Computed values

- Ag8In3 [C2/m, No. 12], (110) face, slab thickness = 11.2 Å: HISS (remark: doubtful: it includes the strain energy of another functional's geometry) surface energy 0.90 J/m2
- BiAlO3 [Pcca, No. 54], (001) face, slab thickness = 9.8 Å: PBEsol ionization energy 5.84 eV
- Fe3PtNi3 [I4mm, No. 107], (100) face, slab thickness = 5.1 Å: HSE06 (remark: doubtful: the cells may differ in a second way, such as a distortion that only some of them made, so their differences needn't come from the stated change) density of states within about 0.2 eV of the Fermi level 0.319 states/eV per atom, spin polarisation near the Fermi level -23.51 %
- CuMnBiSe3 [P21/m], (010) surface, 5.9 Å film: PBEsol+DMFT (remark: not the ground state) largest lasting moment of a d shell in the paramagnet 4.438 μB, largest instantaneous moment of a d shell 4.506 μB
- MnAl [Pmma, No. 51], (100) face, slab thickness = 21.3 Å: vdW-DF-cx net moment 1.15 μB/atom
- InAl4Sb5 [I-4m2], (100) surface, 8.8 Å film: rev-vdW-DF2 electron affinity 4.20 eV
- La12Y3In [P4/mmm, No. 123], neutral La(Y) center (site 1 of 2), supercell of 32 atoms: r2SCAN mean outward shift of the defect site's first shell of neighbours 0.004 Å, largest shift of a host atom 0.018 Å
- Mg2Ir5B2As [P4/mbm, No. 127]: r2SCAN density of states within about 0.4 eV of the Fermi level 0.249 states/eV per atom